formula  space group  system  theory  remark  surface energy [J/m^2]
Zr3Rh  I-42m  (210) surface  r²SCAN  -  1.7
La2 Li1 Nb1 O6  No. 14  (10-2) surface  r²SCAN  -  0.9
C4 F6 Hg1  No. 2  (001) surface  r²SCAN+rVV10  -  0.1
As1 Cd1 In3 Te4  No. 1  (22-1) surface  r²SCAN  -  0.4
Al8 Fe3  No. 15  (310) surface  r²SCAN+rVV10  -  1.8
AgZnGaSe3  Cm  (010) surface  r²SCAN+rVV10  -  0.4
B2 Fe5  No. 15  (110) surface  r²SCAN+rVV10  -  3.0
Cu2 O2 S2 Sr2 Zn1  No. 139  (107) surface  r²SCAN  -  0.8
tetragonal TlInTe2  I4/mcm  (110) surface  r²SCAN  -  0.2
skutterudite Sn3Ir2Se3  -  (0001) surface  r²SCAN  -  1.0
K1 Li1 O5 Si2  No. 4  (100) surface  r²SCAN  -  0.5
Ca2ZrO4  C2/m  (31-2) surface  r²SCAN  -  0.8
Ga3 Ta5  No. 140  (111) surface  r²SCAN  -  2.5
B2 Ba1 Ga2 O7  No. 63  (110) surface  r²SCAN  -  0.9
B2 indium monotelluride  -  (310) surface  r²SCAN+rVV10  perhaps lowered by a distortion  0.2
ScTi  P-6m2  (20-23) surface  r²SCAN  -  1.5